First-principles data

crystal & symmetry & system & expt. & method & calculated Eg (direct) [eV] \\
\hline
zinc-blende GaP & F-43m & at 1 GPa & GaP (zincblende, F-43m) at ambient pressure: smallest direct gap 2.78 eV (300 K, at zone centre) & GW (G₀W₀@PBE) & 2.902 \\